{"formula": "Fe3Ge2(10-11) surface", "sg": "#166", "case": "4.2 Å thin film", "xc": "PBEsol+DMFT", "largest persistent d-electron local moment in the paramagnet [μB]": 2.155, "highest instantaneous on-site magnetic moment of the d electrons [μB]": 2.513}
{"formula": "W2MoVO8(010) surface", "sg": "#65", "case": "10.2 Å thin film", "xc": "PBEsol+DMFT", "largest persistent d-electron local moment in the paramagnet [μB]": 2.759, "highest instantaneous on-site magnetic moment of the d electrons [μB]": 2.917}
{"formula": "Nb4AlC3 MAX phase", "case": "Al-site Co (Co_Al), 25% Co doping", "xc": "PBEsol+DMFT", "largest persistent d-electron local moment in the paramagnet [μB]": 0.631, "highest instantaneous on-site magnetic moment of the d electrons [μB]": 1.694}
{"formula": "La2Rh3Ge(10-10) surface", "sg": "#194", "case": "4.9 Å thin film", "xc": "PBEsol+DMFT", "largest persistent d-electron local moment in the paramagnet [μB]": 0.156, "highest instantaneous on-site magnetic moment of the d electrons [μB]": 1.215, "effective mass enhancement": 1.145}
{"formula": "Hf2ZrCr2N5", "sg": "#166", "xc": "PBEsol+DMFT", "largest persistent d-electron local moment in the paramagnet [μB]": 2.386, "highest instantaneous on-site magnetic moment of the d electrons [μB]": 2.742}
{"formula": "φ-AgIn2", "sg": "I4/mcm", "case": "Ni substituting for In, 1 in 16", "xc": "PBEsol+DMFT", "largest persistent d-electron local moment in the paramagnet [μB]": 0.047, "highest instantaneous on-site magnetic moment of the d electrons [μB]": 0.932}
{"formula": "Mn3Ge", "sg": "Pm-3m", "xc": "PBEsol+DMFT", "largest persistent d-electron local moment in the paramagnet [μB]": 1.922, "highest instantaneous on-site magnetic moment of the d electrons [μB]": 2.610}
{"formula": "Ti2Cu3Al(100) surface", "sg": "#65", "case": "4.1 Å thin film", "xc": "PBEsol+DMFT", "largest persistent d-electron local moment in the paramagnet [μB]": 0.702, "highest instantaneous on-site magnetic moment of the d electrons [μB]": 1.791, "effective mass enhancement": 1.501}
{"formula": "Fe7Co2", "sg": "P-3m1", "case": "(0001) surface, 14.6 Å film", "xc": "PBEsol+DMFT", "largest persistent d-electron local moment in the paramagnet [μB]": 2.676, "highest instantaneous on-site magnetic moment of the d electrons [μB]": 2.838}
{"formula": "TiMoCo6", "sg": "#25", "xc": "PBEsol+DMFT", "largest persistent d-electron local moment in the paramagnet [μB]": 0.506, "highest instantaneous on-site magnetic moment of the d electrons [μB]": 1.784, "effective mass enhancement": 1.745}
{"formula": "O1-NiO2", "sg": "#164", "case": "O-site Br (Br_O), 5.56% Br doping", "xc": "PBEsol+DMFT", "largest persistent d-electron local moment in the paramagnet [μB]": 0.263, "highest instantaneous on-site magnetic moment of the d electrons [μB]": 1.226}
{"formula": "Mg2Y4MnCrB2", "sg": "#139", "xc": "PBEsol+DMFT", "largest persistent d-electron local moment in the paramagnet [μB]": 3.037, "highest instantaneous on-site magnetic moment of the d electrons [μB]": 3.379}
{"formula": "BaRuIrAs2(100) surface", "sg": "#119", "case": "8.2 Å thin film", "xc": "PBEsol+DMFT", "largest persistent d-electron local moment in the paramagnet [μB]": 0.325, "highest instantaneous on-site magnetic moment of the d electrons [μB]": 1.515, "effective mass enhancement": 1.160}
{"formula": "MnCoPtNi6", "sg": "#8", "xc": "PBEsol+DMFT", "largest persistent d-electron local moment in the paramagnet [μB]": 3.421, "highest instantaneous on-site magnetic moment of the d electrons [μB]": 3.612}
{"formula": "FeTa2O6", "sg": "C2/m", "xc": "PBEsol+DMFT", "largest persistent d-electron local moment in the paramagnet [μB]": 3.862, "highest instantaneous on-site magnetic moment of the d electrons [μB]": 3.883}
{"formula": "Sr2RuGa6", "sg": "P-3", "xc": "PBEsol+DMFT", "largest persistent d-electron local moment in the paramagnet [μB]": 0.079, "highest instantaneous on-site magnetic moment of the d electrons [μB]": 1.448}
{"formula": "Mn2CoIn", "sg": "#216", "case": "neutral In-on-Mn antisite (In_Mn) (next to 4 Co and 4 Mn), 32 atoms per supercell", "xc": "PBEsol+DMFT", "largest persistent d-electron local moment in the paramagnet [μB]": 3.243, "highest instantaneous on-site magnetic moment of the d electrons [μB]": 3.472}
{"formula": "Fe6PtNi2(100) surface", "sg": "#12", "case": "10.5 Å thin film", "xc": "PBEsol+DMFT", "largest persistent d-electron local moment in the paramagnet [μB]": 2.795, "highest instantaneous on-site magnetic moment of the d electrons [μB]": 2.916}
{"formula": "TiS2", "sg": "#141", "case": "Ti-site Ag (Ag_Ti), sublattice concentration 1/8", "xc": "PBEsol+DMFT", "largest persistent d-electron local moment in the paramagnet [μB]": 0.066, "highest instantaneous on-site magnetic moment of the d electrons [μB]": 1.413}
{"formula": "Ni4Au2Ag3", "sg": "#12", "xc": "PBEsol+DMFT", "largest persistent d-electron local moment in the paramagnet [μB]": 0.466, "highest instantaneous on-site magnetic moment of the d electrons [μB]": 1.010, "effective mass enhancement": 2.942}
{"formula": "YMnB4", "sg": "Pbam", "case": "Ti substituting for Mn, 1 in 8", "xc": "PBEsol+DMFT", "largest persistent d-electron local moment in the paramagnet [μB]": 0.746, "highest instantaneous on-site magnetic moment of the d electrons [μB]": 2.026}
{"formula": "L12 TiIr3(111) surface", "case": "11.1 Å thin film", "xc": "PBEsol+DMFT", "largest persistent d-electron local moment in the paramagnet [μB]": 0.093, "highest instantaneous on-site magnetic moment of the d electrons [μB]": 1.567, "effective mass enhancement": 1.027}
{"formula": "NbCo3", "case": "(0001) film, about 14 Å thick, with Ir for the outermost Co", "xc": "PBEsol+DMFT", "largest persistent d-electron local moment in the paramagnet [μB]": 0.301, "highest instantaneous on-site magnetic moment of the d electrons [μB]": 1.733, "effective mass enhancement": 1.407}
{"formula": "SrLa3Ti4O12", "sg": "#25", "xc": "PBEsol+DMFT", "largest persistent d-electron local moment in the paramagnet [μB]": 0.338, "highest instantaneous on-site magnetic moment of the d electrons [μB]": 1.326}